Simulation summary

In₃PtY₃Ge₂ (space group #189) was studied in r2SCAN meta-GGA, where its plasma frequency ω_p equals 3.32 eV, its Fermi velocity v_F (rms) equals 4.65 ×10⁵ m/s, its figure of merit ρ_0λ equals 22.0 ×10⁻¹⁶ Ω m², its smallest principal plasma frequency equals 3.00 eV, its maximum plasma frequency equals 3.47 eV and its resistivity × MFP along the best axis equals 20.7 ×10⁻¹⁶ Ω m².
La8Ag2In (space group C2/m) was studied in r2SCAN meta-GGA, where its plasma frequency ω_p equals 2.50 eV, its Fermi velocity v_F (rms) equals 2.65 ×10⁵ m/s, its figure of merit ρ_0λ equals 22.8 ×10⁻¹⁶ Ω m², its smallest principal plasma frequency equals 2.13 eV, its maximum plasma frequency equals 2.74 eV and its resistivity × MFP along the best axis equals 18.9 ×10⁻¹⁶ Ω m².
Zn₆Pd₆Y (space group #71) was studied in r2SCAN meta-GGA, where its plasma frequency ω_p equals 4.70 eV, its Fermi velocity v_F (rms) equals 5.77 ×10⁵ m/s, its figure of merit ρ_0λ equals 14.0 ×10⁻¹⁶ Ω m², its smallest principal plasma frequency equals 4.37 eV, its maximum plasma frequency equals 5.12 eV and its resistivity × MFP along the best axis equals 13.2 ×10⁻¹⁶ Ω m².
Hf3Mn4Si4 (space group Immm) was studied in r2SCAN meta-GGA, where its plasma frequency ω_p equals 1.52 eV, its Fermi velocity v_F (rms) equals 1.82 ×10⁵ m/s, its figure of merit ρ_0λ equals 42.6 ×10⁻¹⁶ Ω m², its smallest principal plasma frequency equals 0.85 eV, its maximum plasma frequency equals 1.91 eV and its resistivity × MFP along the best axis equals 29.2 ×10⁻¹⁶ Ω m².